* GaZnCuRh (space group Pmmm): r2SCAN 44 component of the elastic stiffness tensor in Voigt notation 46.1 GPa, 55 component of the elastic stiffness tensor in Voigt notation 91.7 GPa, 66 component of the elastic stiffness tensor in Voigt notation 96.7 GPa
* InPtBa₂ (space group Cm): r2SCAN+rVV10 11 component of the elastic stiffness tensor in Voigt notation 51.5 GPa, 12 component of the elastic stiffness tensor in Voigt notation 33.0 GPa, 13 component of the elastic stiffness tensor in Voigt notation 9.3 GPa, 22 component of the elastic stiffness tensor in Voigt notation 39.5 GPa, 23 component of the elastic stiffness tensor in Voigt notation 5.9 GPa, 33 component of the elastic stiffness tensor in Voigt notation 13.7 GPa
* Pd4Cu3Zn2 (space group P-3m1): r2SCAN 11 component of the elastic stiffness tensor in Voigt notation 264 GPa, 12 component of the elastic stiffness tensor in Voigt notation 129 GPa, 13 component of the elastic stiffness tensor in Voigt notation 107 GPa, 33 component of the elastic stiffness tensor in Voigt notation 263 GPa, 44 component of the elastic stiffness tensor in Voigt notation 38.1 GPa, 14 component of the elastic stiffness tensor in Voigt notation -38.0 GPa
* SO₃ (sulfuric anhydride) (space group P2₁/c): r2SCAN+rVV10 11 component of the elastic stiffness tensor in Voigt notation 27.0 GPa, 12 component of the elastic stiffness tensor in Voigt notation 10.6 GPa, 13 component of the elastic stiffness tensor in Voigt notation 9.3 GPa, 22 component of the elastic stiffness tensor in Voigt notation 72.7 GPa, 23 component of the elastic stiffness tensor in Voigt notation 2.1 GPa, 33 component of the elastic stiffness tensor in Voigt notation 24.1 GPa
* Al₂ZnAu₄Y (space group R3̄m): r2SCAN 11 component of the elastic stiffness tensor in Voigt notation 192 GPa, 12 component of the elastic stiffness tensor in Voigt notation 97.8 GPa, 13 component of the elastic stiffness tensor in Voigt notation 87.4 GPa, 33 component of the elastic stiffness tensor in Voigt notation 118 GPa, 44 component of the elastic stiffness tensor in Voigt notation 34.6 GPa, 14 component of the elastic stiffness tensor in Voigt notation -20.0 GPa
* Al₃MgY₆ (space group P2₁/m): r2SCAN 44 component of the elastic stiffness tensor in Voigt notation 25.8 GPa, 55 component of the elastic stiffness tensor in Voigt notation 20.6 GPa, 66 component of the elastic stiffness tensor in Voigt notation 36.4 GPa, 15 component of the elastic stiffness tensor in Voigt notation -11.6 GPa, 25 component of the elastic stiffness tensor in Voigt notation 7.1 GPa, 35 component of the elastic stiffness tensor in Voigt notation 4.0 GPa
* C₂S₂Cl₄ (space group P2₁/c): r2SCAN+rVV10 44 component of the elastic stiffness tensor in Voigt notation 6.6 GPa, 55 component of the elastic stiffness tensor in Voigt notation 10.9 GPa, 66 component of the elastic stiffness tensor in Voigt notation 8.7 GPa, 15 component of the elastic stiffness tensor in Voigt notation 3.3 GPa, 25 component of the elastic stiffness tensor in Voigt notation 2.0 GPa, 35 component of the elastic stiffness tensor in Voigt notation 0.0 GPa
* ZnTa2(P2O7)3 (space group P21/c): r2SCAN 11 component of the elastic stiffness tensor in Voigt notation 127 GPa, 12 component of the elastic stiffness tensor in Voigt notation 3.5 GPa, 13 component of the elastic stiffness tensor in Voigt notation 30.4 GPa, 22 component of the elastic stiffness tensor in Voigt notation 130 GPa, 23 component of the elastic stiffness tensor in Voigt notation -14.6 GPa, 33 component of the elastic stiffness tensor in Voigt notation 103 GPa
* ScLa₂Ge₂ (space group Immm): r2SCAN 44 component of the elastic stiffness tensor in Voigt notation 45.7 GPa, 55 component of the elastic stiffness tensor in Voigt notation 49.0 GPa, 66 component of the elastic stiffness tensor in Voigt notation 56.2 GPa
* FeLaN₂ (space group P3₁21): r2SCAN 11 component of the elastic stiffness tensor in Voigt notation 219 GPa, 12 component of the elastic stiffness tensor in Voigt notation 101 GPa, 13 component of the elastic stiffness tensor in Voigt notation 87.8 GPa, 33 component of the elastic stiffness tensor in Voigt notation 231 GPa, 44 component of the elastic stiffness tensor in Voigt notation 66.5 GPa, 14 component of the elastic stiffness tensor in Voigt notation -0.5 GPa
* Al₂Pd₉Sb (space group P4/mmm): r2SCAN 11 component of the elastic stiffness tensor in Voigt notation 216 GPa, 12 component of the elastic stiffness tensor in Voigt notation 155 GPa, 13 component of the elastic stiffness tensor in Voigt notation 156 GPa, 33 component of the elastic stiffness tensor in Voigt notation 214 GPa, 44 component of the elastic stiffness tensor in Voigt notation 79.5 GPa, 66 component of the elastic stiffness tensor in Voigt notation 79.8 GPa
* Ga₂Zn₇Ag₂ (space group C2/m): r2SCAN 44 component of the elastic stiffness tensor in Voigt notation 11.1 GPa, 55 component of the elastic stiffness tensor in Voigt notation 27.6 GPa, 66 component of the elastic stiffness tensor in Voigt notation 25.3 GPa, 15 component of the elastic stiffness tensor in Voigt notation 14.4 GPa, 25 component of the elastic stiffness tensor in Voigt notation -0.1 GPa, 35 component of the elastic stiffness tensor in Voigt notation -4.6 GPa
* Al₈Fe₄Tb (space group I4/mmm): r2SCAN 11 component of the elastic stiffness tensor in Voigt notation 280 GPa, 12 component of the elastic stiffness tensor in Voigt notation 35.2 GPa, 13 component of the elastic stiffness tensor in Voigt notation 42.8 GPa, 33 component of the elastic stiffness tensor in Voigt notation 267 GPa, 44 component of the elastic stiffness tensor in Voigt notation 71.5 GPa, 66 component of the elastic stiffness tensor in Voigt notation 78.2 GPa
* TiP₂ (titanium diphosphide) (space group Pnma): r2SCAN 11 component of the elastic stiffness tensor in Voigt notation 249 GPa, 12 component of the elastic stiffness tensor in Voigt notation 60.0 GPa, 13 component of the elastic stiffness tensor in Voigt notation 74.4 GPa, 22 component of the elastic stiffness tensor in Voigt notation 269 GPa, 23 component of the elastic stiffness tensor in Voigt notation 67.8 GPa, 33 component of the elastic stiffness tensor in Voigt notation 316 GPa
* orthorhombic TiEu₂O₅: r2SCAN 44 component of the elastic stiffness tensor in Voigt notation 85.2 GPa, 55 component of the elastic stiffness tensor in Voigt notation 50.6 GPa, 66 component of the elastic stiffness tensor in Voigt notation 67.6 GPa
* Ba2Zn5Si3 (space group P4mm): r2SCAN 11 component of the elastic stiffness tensor in Voigt notation 112 GPa, 12 component of the elastic stiffness tensor in Voigt notation 34.9 GPa, 13 component of the elastic stiffness tensor in Voigt notation 42.9 GPa, 33 component of the elastic stiffness tensor in Voigt notation 101 GPa, 44 component of the elastic stiffness tensor in Voigt notation 55.3 GPa, 66 component of the elastic stiffness tensor in Voigt notation 41.9 GPa